Pd3AuB (Pm-3m) by r²SCAN -> mean atomic volume 14.4 Å³/atom
Fe₅Co₆Ga (Immm) by r²SCAN -> D_calc 8.47 g/cm3, energy relative to the most stable decomposition products 0 meV per atom, atomisation energy per atom 4.78 eV per atom, DOS(EF) 0.18 per eV per atom
W₃Ru₂SiC(110) slab (Fd3̄m) by r²SCAN -> specific surface energy 2.79 J/m2
La₄Au₉Ga₂₄ (C2/m) by PBEsol -> B0 90 GPa
cubic rhodium monosilicide(201) slab (P2₁3) by r²SCAN -> specific surface energy 1.67 J/m2
Sr₁₀As₂Se₇ (P2₁/c), neutral Se monovacancy, Se-rich by r²SCAN -> formation energy E_f 5.02 eV
LiNbO3-type magnesium metastannate by HSE06 with spin-orbit coupling where it matters, at 300 K -> conduction-band DOS effective mass from HSE06 0.32 m0
Nb₃V₂Te₄ (Cm) by r²SCAN+rVV10 -> theoretical Eg^dir 0.25 eV
Ta2W5 (C2/m), dilute Cu solute by r²SCAN -> solution energy of Cu 1.90 eV, ΔH_sol(Cu) at saturation 1.90 eV, change in crystal volume on incorporating a single copper impurity -2.4 Å3, excess of the dissolution enthalpy at saturation over its element-referenced value 0.00 eV
LiBSe₂ (I4̄2d) by r²SCAN+rVV10 -> formation energy -0.67 eV per atom
NaSr₂Ru₂Si₂ (I4/mmm) by r²SCAN -> G-modulus 26 GPa, Young's modulus of elasticity 62 GPa
TaNb₂O₆ (P4₂/mnm) by PBEsol -> G-modulus 102 GPa, Young's modulus of elasticity 267 GPa